Computed values

We ran r2SCAN molecular dynamics on one impact of a neutral 50 eV Ar atom on Si0.5Ge0.5(100)-p(2×2) (clean, buckled dimers) (normal incidence, impact parameters 0.68 Å to Ge (4.4 Å deep) and 1.25 Å to Si (5.8 Å deep), slab at 0 K, depth measured from the topmost host atom, positive inward) (remark: the slab is thin for this impact; one trajectory, not a mean) and found that its depth of the projectile at t = 26.4 fs is 1.77 Å, its depth of the projectile at t = 31 fs is 2.42 Å, its depth of the projectile at t = 38.5 fs is 3.25 Å, its depth of the projectile at t = 75.8 fs is 2.79 Å, its depth of the projectile at t = 206.8 fs is 2.54 Å and its depth of the projectile at t = 332.8 fs is 4.68 Å.

We ran r2SCAN molecular dynamics on one impact of a neutral 50 eV Ar atom on pristine molybdenum (110) surface (angle to normal: 55°, impact parameters: 1.26 Å and 1.00 Å (two top-layer Mo atoms), slab temperature: 0 K, depth origin: topmost host atom, positive downward) (remark: one trajectory, not a mean) and found that its depth of the projectile at t = 0.8 fs is -4.03 Å, its depth of the projectile at t = 5 fs is -3.66 Å, its depth of the projectile at t = 9.2 fs is -3.29 Å, its depth of the projectile at t = 13.4 fs is -2.91 Å, its depth of the projectile at t = 17.6 fs is -2.54 Å and its depth of the projectile at t = 21.8 fs is -2.17 Å.

We ran r2SCAN molecular dynamics on one impact of a neutral 50 eV Ne atom on bare monoclinic HfO2(-111) (incident along the normal, on a line that passes 0.80 Å from O 1.2 Å below the top and 1.59 Å from Hf 1.2 Å below the top, slab at 0 K, depths below the host's highest atom, negative above it) (remark: one trajectory, not a mean) and found that its depth of the projectile at t = 0.6 fs is -2.42 Å, its depth of the projectile at t = 3.6 fs is -1.77 Å, its depth of the projectile at t = 6.5 fs is -1.12 Å, its depth of the projectile at t = 9.5 fs is -0.47 Å, its depth of the projectile at t = 12.7 fs is 0.17 Å and its depth of the projectile at t = 14.1 fs is 0.42 Å.

We ran r2SCAN molecular dynamics on one impact of a neutral 25 eV Ar atom on initially bare TiN(100), after adding 8.4 O per nm² (incident along the normal, aimed at a point 0.1 Å from the highest Ti atom, on a line that passes 0.10 Å from Ti at the top and 1.90 Å from O 0.2 Å above the top, slab at 0 K, depths below the host's highest atom, negative above it) (remark: one trajectory, not a mean) and found that its depth of the projectile at t = 1.2 fs is -4.26 Å, its depth of the projectile at t = 7.1 fs is -3.61 Å, its depth of the projectile at t = 13 fs is -2.96 Å, its depth of the projectile at t = 18.9 fs is -2.31 Å, its depth of the projectile at t = 24.9 fs is -1.70 Å and its depth of the projectile at t = 28.7 fs is -1.41 Å.

When one impact of a neutral 25 eV Ar atom on β-Si3N4 (0001) with surface densities of 6.0 F and 6.0 NH per square nanometre (0° incidence (along the normal), aimed 0.1 Å from the top Si atom, passing an F 1.1 Å above the top at 0.93 Å and an Si 0.1 Å below the top at 0.10 Å, slab temperature 0 K, depths from the uppermost host atom, positive into the slab) is calculated with r2SCAN molecular dynamics (remark: one trajectory, not a mean), the depth of the projectile at t = 1.2 fs is -4.24 Å, the depth of the projectile at t = 7.1 fs is -3.59 Å, the depth of the projectile at t = 13.1 fs is -2.95 Å, the depth of the projectile at t = 19.5 fs is -2.31 Å, the depth of the projectile at t = 21 fs is -2.18 Å and the depth of the projectile at t = 28.2 fs is -1.69 Å.

We ran r2SCAN molecular dynamics on one impact of a neutral 25 eV Ar atom on α-cristobalite SiO2(101) at 4.9 single silanols nm⁻² after addition of HCl (2.5 nm⁻²) (incident along the normal, aimed at a point 0.1 Å from the highest Si atom, on a line that passes 1.16 Å from H 0.5 Å above the top and 0.81 Å from O 0.1 Å below the top, slab at 0 K, depths below the host's highest atom, negative above it) (remark: one trajectory, not a mean) and found that its depth of the projectile at t = 1.2 fs is -3.85 Å, its depth of the projectile at t = 7.1 fs is -3.20 Å, its depth of the projectile at t = 13 fs is -2.55 Å, its depth of the projectile at t = 19 fs is -1.91 Å, its depth of the projectile at t = 26.3 fs is -1.19 Å and its depth of the projectile at t = 27.6 fs is -1.08 Å.

We ran r2SCAN molecular dynamics on one impact of a neutral 50 eV Ar atom on Si(111) fully capped with H on top Si sites, 7.8 nm⁻² of which have been exchanged for Cl (normal incidence, impact parameter 1.72 Å to Cl (2.1 Å above the top) and 1.72 Å to Si (at the top), slab at 0 K, at the instant of peak force on the projectile) (remark: the slab is thin for this impact; one trajectory, not a mean) and found that its depth of the projectile relative to the highest host atom (positive below, negative above) is 2.70 Å.